NiAs-type IrSn (P6₃/mmc, hexagonal) was studied in GGA-PBE, where its energy relative to competing phases equals 1 meV per atom and its crystal binding energy relative to isolated atoms equals 5.45 eV/atom.
GeLi₂MgS₄ (I4̄, tetragonal) was studied in r²SCAN, where its energy relative to competing phases equals 7 meV per atom.
Within GGA-PBE, Zr4Ru4Rh3As6 (I4/mmm) is found to have an energy relative to competing phases of 66 meV per atom.
Within r2SCAN+rVV10, Cs₂MnO₂ (I4/mmm, tetragonal) is found to have an energy relative to competing phases of 149 meV per atom.
Lu2HfO5 (P-1) was studied in r²SCAN, where its energy relative to competing phases equals 15 meV per atom.
Within r²SCAN, sodium monosulfide (Pmm2, orthorhombic) is found to have an energy relative to competing phases of 93 meV per atom.
Cl₂NO (P2₁, monoclinic) was studied in r2SCAN+D4, where its energy relative to competing phases equals 100 meV per atom.
Within r2SCAN+rVV10, Th2Se3S (P21/m) is found to have an energy relative to competing phases of 0 meV per atom.
Al₂Pt₂Rh (I4/mmm, tetragonal) was studied in r²SCAN, where its energy relative to competing phases equals 31 meV per atom and its total density of states (TDOS) at E_F equals 0.21 per eV per atom.
Within r²SCAN, Cu₃Ga₄LaO₁₂ (Im3̄, cubic) is found to have an energy relative to competing phases of 17 meV per atom.
Fe₃K₂LiSe₄ (Cm, monoclinic) was studied in r²SCAN, where its energy relative to competing phases equals 44 meV per atom.
beryllium silicon nitride (P4̄m2, tetragonal) was studied in GGA-PBE, where its energy relative to competing phases equals 8 meV per atom.